Compound	Symmetry	System	Theory	Result	experiment
monoclinic Zn2Ge5N8	P21/m	-	r2SCAN	net magnetization 0.00 μB/atom	-
tetragonal GeSiSe4	I-4	-	r2SCAN	net magnetization 0.00 μB/atom	-
rhodium(III) oxide(II)	-	carriers: holes	HSE06	HSE06 hole effective mass along the lightest direction 1.70 mₑ; HSE06-calculated hole mass m_h along the highest-mass direction 6.55 mₑ; assured m*_DOS,h (HSE06) 4.10 mₑ; p-type Fermi surface complexity factor calculated with the HSE06 hybrid functional 4.1; assured HSE06 complexity factor for holes 2.0; minimum vertical separation between the two highest valence bands near the VBM (HSE06) 0.01 eV	-
Ca8Pd	Fm-3m	-	r2SCAN	calculated density 1.99 g/cm^3; E_hull (compound itself excluded from the hull) 15 meV per atom; cohesive energy 2.48 eV atom⁻¹; density of states at the Fermi level 1.01 per eV per atom	-
cubic Sr2GaNbO6	Fm-3m	-	PBE0	electronic contribution to the dielectric constant 4.13; lowest optical phonon frequency at Γ -94 cm⁻¹; highest phonon frequency at Γ with the non-analytical term correction 868 cm⁻¹	-
4H-aluminum nitride	-	-	r2SCAN	bulk modulus B_0 211 GPa	AlN (wurtzite, P63mc): bulk modulus 210 GPa (300 K)
RhCu3Be4	Im-3m	spin-orbit: if heavy	r2SCAN with the coupling to phonons	electronic heat capacity coefficient calculated with r2SCAN, after any correction for spin-orbit interaction 11.64 mJ/(mol K²)	-
hexagonal CuBe3Al2	P63/mmc	-	r2SCAN	formation energy per atom -0.07 eV atom⁻¹	-
hexagonal Pd2Be17(10-10) surface	P-6m2	-	r2SCAN	surface energy per unit area 1.80 J m⁻²	-
tetragonal Ba3FeMo2O9	P4/mmm	-	r2SCAN	formation energy per atom -2.58 eV atom⁻¹	-
tetragonal Cs2ZnSnTe4	I-42m	-	HSE06	computed E_g^dir 2.08 eV; computed SOC-corrected band gap 1.25 eV	-
trigonal ScZrTa2N4(01-11) surface	P-3m1	-	r2SCAN	vacuum work function 3.01 eV	-
trigonal Al4Ir2O9	P-3c1	-	HSE06	computed bandgap 3.75 eV	-
orthorhombic Cu2In3Sn	Fmm2	-	PBEsol	average volume per atom 19.3 Å^3/atom	-
cubic K14Cu12O13	Pm-3m	-	r2SCAN+U	formation energy per atom -1.13 eV atom⁻¹	-
monoclinic Sr2PbTiO6	P21/c	-	r2SCAN	formation energy per atom -2.66 eV atom⁻¹	-
tetragonal HgZnSn2P4	I-4	-	HSE06	computed E_g^dir 1.03 eV	-
ZnGa2GeN4	Pmn21	temperature: 300, grain: 20	r2SCAN	maximum directional lattice thermal conductivity at 300 K from the Boltzmann transport equation with r2SCAN 95.43 W/(m K); direction-averaged phonon thermal conductivity of the isotopically pure crystal at 300 K from the Boltzmann transport equation with r2SCAN 99.88 W/(m K); proportion of heat-carrying phonon scattering due to four-phonon interactions in an r2SCAN BTE calculation at 300 K 3.5 %; cutoff MFP giving half of the total lattice thermal conductivity at 300 K by the BTE with the r2SCAN meta-GGA 576.9 nm; BTE-calculated LTC along the a axis at 300 K using r2SCAN 89.43 W/(m K); lattice thermal conductivity along the b axis at 300 K (BTE, r2SCAN) 89.28 W/(m K)	-
(NO)(AsF6)	R3	-	r2SCAN+rVV10	net magnetization 0.00 μB/atom	-
tetragonal NiCoO2	P4/mmm	-	r2SCAN+U	formation energy per atom -1.22 eV atom⁻¹	-
orthorhombic Sc2WO6	Pbcn	-	r2SCANh	average volume per atom 11.5 Å^3/atom	-
tetragonal SnGe2Si	I-42d	temperature: 300	HSE06	highest principal lattice thermal conductivity at 300 K from the Peierls–Boltzmann equation with the HSE06 hybrid functional 31.17 W/(m K); average isotopically pure lattice thermal conductivity at 300 K (BTE, HSE06) 34.10 W/(m K); Γ_4ph/Γ_total of heat-carrying modes (300 K, BTE, HSE06) 8.8 %; phonon MFP at 50% of cumulative κ_L at 300 K from the HSE06 Boltzmann transport equation 440.7 nm; κ_L along a at 300 K (HSE06, BTE) 31.17 W/(m K); κ_L along b at 300 K (BTE, HSE06) 31.17 W/(m K)	-
tetragonal K5Sr2O2(001) surface	P4/mmm	another cut of the same face	r2SCAN+rVV10	surface energy per unit area 0.16 J m⁻²	-
orthorhombic Ir2B	Pnnm	-	r2SCAN	average volume per atom 12.2 Å^3/atom	-
AgCuInGaTe4	I-4	-	r2SCAN+rVV10	calculated density 6.00 g/cm^3; E_hull (compound itself excluded from the hull) 5 meV per atom; cohesive energy 3.19 eV atom⁻¹	-
tetragonal YSb2O4Cl	P4212	gap: HSE06, wavelength: 193, period: 100, width: 30, height: 150	Meep, on r2SCAN with the gap of HSE06	wire-grid polarisation extinction ratio for 193 nm light 35.3 dB; wire-grid polarizer transmittance at 193 nm 23 %	-
tetragonal Hg2SnS4	I-42m	-	r2SCAN+rVV10	computed bandgap 1.09 eV	-
monoclinic HfTi3N5	Cm	-	r2SCAN	bulk modulus B_0 161 GPa	-
hexagonal TiWSi4	P6422	-	r2SCAN	calculated density 7.01 g/cm^3; E_hull (compound itself excluded from the hull) 5 meV per atom; cohesive energy 5.64 eV atom⁻¹; density of states at the Fermi level 0.37 per eV per atom	-
orthorhombic TiGe7O16	Cmmm	-	r2SCAN	maximum directional lattice thermal conductivity at 300 K from the Boltzmann transport equation with r2SCAN 43.92 W/(m K)	-
orthorhombic NdBi2(021) surface	Cmcm	-	r2SCAN+rVV10	vacuum work function 4.09 eV	-
monoclinic TiV2C3	P21/m	-	r2SCAN	elastic shear modulus 218 GPa; E-modulus 528 GPa	-